r²SCAN run on HfZrO4 (#7), Si dopant on a Hf site, total spin moment of 1 μB in the +1 charge state and 0 μB in the 0 charge state (remark: it has rearranged away from the named sites; from an extrapolated curve; such values missed their lab check) finished: E(q = +1, Req of q = 0) − E(q = +1, Req of q = +1) = 1.10 eV, Huang–Rhys S of the final charge state +1 after a vertical transition at the geometry of charge state 0 = 33
LAK on r²SCAN geometries run on amorphous ternary oxide containing indium and zinc in a mole ratio of 5 to 1, Zn atom (bonded to 4 O; 3.58 Å from the defect) at interstitial H (charge -1; as H on metal; nearest metals In at 1.9 Å, In at 2.0 Å, Zn at 2.7 Å, In at 3.2 Å and In at 3.4 Å) (remark: such values missed their lab check; a learned potential made the glass; usually not the lowest form at this charge) finished: zinc-67 quadrupolar coupling C_Q = 30.3 MHz
optB88-vdW on rev-vdW-DF2 geometries run on bare WC(0001), ending in W, ordered monolayer of the phosphonic acid C6H7O3P (R-PO(OH)2 → RPO3H* + ½ H2, R = phenyl), grafting density 4.55 molecules/nm², 2 per simulation cell (remark: not checked against measurements) finished: reaction energy per molecule relative to the uncoated surface and gas-phase molecules (negative = favorable) = -3.59 eV
r²SCAN+rVV10 run on OH-terminated α-cristobalite SiO2(101) with 4.9 OH nm⁻² as single silanols, reaction O-B(NMe2)2* + H2O → O-B(NMe2)(OH)* + HNMe2 (co-reactant's ligand exchange; following O-H* + B(NMe2)3 → O-B(NMe2)2* + HNMe2; the grafted B is bonded to one O of the surface), simulation box cross-sectional area: 1.63 nm2 (remark: not checked against measurements) finished: initial-state adsorption energy ΔE_ads (negative if energetically favourable) = -0.77 eV, ΔE_rxn (separated reactants → separated products) = -0.25 eV, ΔE_rxn (separated reactants → separated products, best site found) = -0.58 eV, ΔE_rxn from separated reactants to products still adsorbed on the surface = -0.94 eV, energy of desorption of the volatile reaction product = 0.70 eV
rev-vdW-DF2//r²SCAN+rVV10 run on fluorine-passivated α-Al2O3(0001) with 10.2 fluorine atoms per nm², ligand transfer F* + SiCl2(CH3)2 → Cl* + SiFCl(CH3)2, which hands Cl to a top Al atom (originally bonded to 2 O and 2 F), periodic surface cell, 1.37 nm² in area (remark: not checked against measurements; the starting site has a lower form) finished: energy of the deepest minimum found relative to the separated reactants = -1.01 eV, reaction energy from the most strongly bound state found to the separated products = 0.79 eV
r²SCAN+rVV10 run on Si2Cl6 adsorbed on bare β-Si3N4(0001), coverage 0.67 per nm², intact (remark: partly dissociated, with a bond stretched by over 18%; the surface is metastable, as it has a lower form; at best metastable, as a reacted form is lower in r2SCAN+rVV10) finished: deformation energy of the substrate = 2.24 eV, adsorbate deformation energy = 4.94 eV, interaction energy of the deformed adsorbate and surface = -10.99 eV, ΔEc,nl on adsorption (nonlocal dispersion term) = -0.81 eV
ωB97M-V//ωB97X-D3(BJ) run on gas-phase proton-transfer reaction SiH(CH3)3 + H2 → SiH2(CH3)2 + CH4 (remark: this method missed its lab check on activation energies) finished: enthalpy of activation at 298 K (singlet pathway, from separated reactants) = 295.1 kJ mol⁻¹
RPBE//rev-vdW-DF2 run on the reaction IrCp(CO)2(g) + 29/2 O3(g) → Ir(s) + 7 CO2(g) + 29/2 O2(g) + 5/2 H2O(g) (remark: this method missed its lab check, putting depositions too far uphill) finished: electronic energy of reaction = -52.26 eV, ΔrG at 200 °C, pi = 1 bar for every gas = -57.60 eV, ΔrG at 300 °C, pi = 1 bar for every gas = -58.77 eV, ΔrG at 400 °C, pi = 1 bar for every gas = -59.92 eV
r²SCAN run on a-In–Ga–Zn–O with cation ratio In:Ga:Zn = 2:3:1, O atom (bonded to 2 In and 2 Ga; 2.69 Å from the defect) at interstitial H (charge -1; as H on metal; nearest metals Ga at 1.5 Å, Ga at 2.5 Å, Ga at 2.7 Å, In at 2.9 Å and In at 3.2 Å) (remark: such values missed their lab check; a learned potential made the glass; usually not the lowest form at this charge) finished: ¹⁷O quadrupole coupling C_Q (eQV_zz/h) = 3.69 MHz, asymmetry parameter of the nuclear quadrupole interaction = 0.59
rev-vdW-DF2 run on HCOOH* → HCO* + OH* on CO-precovered Mo(110) (10.7 CO/nm²), slab area 1.12 × 10⁻¹⁴ cm² per cell (remark: this method missed its lab check on clean surfaces' barriers; the barrier may be too high, as the path starts above the reactants' lowest state) finished: energy barrier for the surface reaction from the adsorbed initial state = 0.79 eV, activation barrier for the back reaction starting from separately adsorbed products = 1.78 eV, transition-state energy relative to that on the clean surface, both referenced to the gas phase = 1.51 eV
r²SCAN run on amorphous ternary oxide containing indium and gallium in a mole ratio of 1 to 2, In atom (bonded to 5 O; 3.73 Å from the defect) at interstitial H (charge -1; as a hydroxyl; nearest metals Ga at 2.5 Å, Ga at 2.6 Å, In at 2.6 Å, Ga at 2.8 Å and In at 2.8 Å) (remark: not checked against measurements; a learned potential made the glass; metals trap two of the electrons, and in HSE06 such forms are almost never as stable as charge +1; includes a lasting rearrangement of the glass; without the cell's charged background, about 0.2 eV higher per unit of positive charge; with the core hole its sign may differ) finished: initial-state contribution to the In 1s binding energy shift from the average over In atoms in the defect-free film = 0.28 eV, change in the atom's initial-state In 1s binding energy on introducing the defect = 0.13 eV
rev-vdW-DF2 run on SiH2I2 on the Sc/Si-terminated ScSi(010) surface (c < a < b setting) (remark: an adsorbate has partly split; some starts fell apart, so it may be short-lived) finished: change in zero-point vibrational energy (ZPVE) upon adsorption = -0.04 eV, net adsorbate charge (Bader partitioning of the electron density) = -1.39 e, ΔΦ upon adsorption (1 adsorbate per 1.16 nm²) = 1.32 eV, top harmonic vibrational frequency of the adsorbed species = 1675 cm^-1
HSE run on wurtzite ZnO (P63mc), Ag on Zn's site next to interstitial Li, in its lowest form at each charge (remark: not checked against measurements) finished: defect relaxation volume for q = 0 = 12.0 Å³, strain derivative of the formation energy in charge state 0 under tensile biaxial strain in the (001) plane = -92 meV/%, rate of change of the formation energy with uniaxial-stress tensile strain along [100], q = 0, lowest value over orientations = -32 meV/%, strain derivative of the defect formation energy for uniaxial stress along [100] (tensile strain positive), charge state 0, maximum over defect orientations = -23 meV/%
r²SCAN molecular dynamics run on clean TiN(100), one impact of a neutral 50 eV Ar atom, incident at 30° from the normal, on a line that passes 0.06 Å from N at the top and 1.98 Å from Ti 0.2 Å below the top, slab at 0 K, depths below the host's highest atom, negative above it (remark: one trajectory, not a mean) finished: Ek(slab) after 0.8 fs = 0.00 eV, Ek(slab) after 5 fs = 0.00 eV, Ek(slab) after 9.2 fs = 0.00 eV, Ek(slab) after 13.4 fs = 0.00 eV, Ek(slab) after 17.6 fs = 0.08 eV, Ek(slab) after 22.1 fs = 1.66 eV
HSE06 on r²SCAN geometries run on amorphous In-Ga-Zn oxide (In:Ga:Zn = 1:4:1), O atom (bonded to 3 Ga; 1.65 Å from the defect) at an O vacancy (charge +2; the missing O was bonded to 2 Ga and 1 Zn; nearest metals Ga at 1.6 Å, Ga at 2.4 Å, Zn at 2.7 Å, Ga at 3.0 Å and Ga at 3.5 Å) (remark: such values missed their lab check; a learned potential made the glass; includes a lasting rearrangement of the glass) finished: ¹⁷O quadrupole coupling C_Q (eQV_zz/h) = 6.53 MHz
transition-state theory with Eckart tunneling on ωB97M-V//ωB97X-D3(BJ) run on gas-phase proton-transfer reaction BBr3 + PH3 → BBr2PH2 + HBr (remark: this method missed its lab check on rates) finished: log10 of the per-collision reaction probability at 100 °C in the high-pressure limit = -19.7, log10 of the per-collision reaction probability at 200 °C in the high-pressure limit = -16.4, log10 of the per-collision reaction probability at 300 °C in the high-pressure limit = -14.1, log10 of the per-collision reaction probability at 400 °C in the high-pressure limit = -12.5